## calcium plumbate (Pbam, orthorhombic)
r2SCAN results
heat of formation: -2.36 eV/atom

## MgIn2 (Cmmm, orthorhombic)
r2SCAN results
heat of formation: -0.09 eV/atom

## TaPt6Sb (P21/m, monoclinic)
r2SCAN results
heat of formation: -0.43 eV/atom

## Li2Cu2CoO5 (C2/m, monoclinic)
r2SCAN+U results
heat of formation: -1.31 eV/atom